DFT results

According to HSE06, substitutional chromium on the lanthanum site in hexagonal La2O3 [P-3m1, no. 164] (overall spin moment 1 μB when the defect charge is +4, 0 μB when it is +3) (remark: an unsure charge correction; the host itself traps this carrier about as well) has a transition level above valence band (+4/+3) of 0.33 eV and a transition level below conduction band (+4/+3) of 4.91 eV.